tetragonal NbTaK2O6 [P4/mmm, #123] was studied in DFT (PBEsol), where its E − E(Cm) equals 2.28 meV atom⁻¹.
Within LDA (VWN), tetragonal Zn2SSe [P-4m2, #115] (remark: doubtful: it includes the strain energy of another functional's geometry) is found to have an E − E(Cm) of -4.49 meV atom⁻¹.
tetragonal Rh2SrSiGe [P4/nmm, #129] was studied in vdW-DF-cx (remark: doubtful: it includes the strain energy of another functional's geometry), where its E − E(Cm) equals 68.71 meV atom⁻¹.